Computed values

When triclinic Cu₉O₁₀ (space group P1̄) is calculated with r2SCAN+U+rVV10, the enthalpy of formation is -0.71 eV atom⁻¹. When Ra2PO2N2H (space group P212121) is calculated with G0W0 from r2SCAN, the theoretical G0W0 band gap is 5.08 eV. We ran r2SCAN on cubic ThP₂O₇ (space group Pa3̄) and found that its average volume per atom is 18.1 Å3/atom. When IrSi2 (space group C2/m) is calculated with r2SCAN, the weighted surface energy γ̄ (Wulff shape) is 1.10 J m⁻², the proportion of the equilibrium particle surface occupied by the dominant facet type is 48 %, the equilibrium morphology flatness is 1.05, the elongation of the Wulff shape is 1.07, the ECS sphericity is 0.86 and the 5 nm particle formation energy is -0.409 eV atom⁻¹. We ran r2SCAN on rhombohedral Ta₁₄Te₁₁Se₁₅ (space group R3) and found that its enthalpy of formation is -0.69 eV atom⁻¹. We ran r2SCAN on Hf6PtC4Cl3 (space group C2/m) and found that its bulk modulus K is 84 GPa. We ran r2SCAN on orthorhombic Al₇Ga₃Co₂Zr₂ (space group Pmm2) and found that its total magnetic moment per atom is 0.00 μB/atom. When the (001) face of orthorhombic ZnCs₂Si₄ (space group Fddd) is calculated with r2SCAN, the E_surf is 0.13 J m⁻². We ran r2SCAN on the (130) face of orthorhombic AlGaN₂ (space group Pmc2₁) and found that its E_surf is 2.19 J m⁻². When Ni22Ge7S4 (space group Cm) is calculated with r2SCAN+rVV10, the enthalpy of formation is -0.28 eV atom⁻¹. We ran r2SCAN on the (113) face of tetragonal Pt₅TiSi (space group P4/mmm) and found that its E_surf is 1.93 J m⁻². We ran r2SCAN+rVV10 on monoclinic Zn₃MgAs₄ (space group P2₁) and found that its average volume per atom is 19.8 Å3/atom.